Computed values

| Compound | Symmetry | Theory | E$_{form}$ [eV/atom] |
|---|---|---|---|
| LiTiO2 | P-4m2 | DFT-r2SCAN | -2.84 |
| intermetallic ZrPdPt$_2$ | Cmcm | DFT-r2SCAN | -1.05 |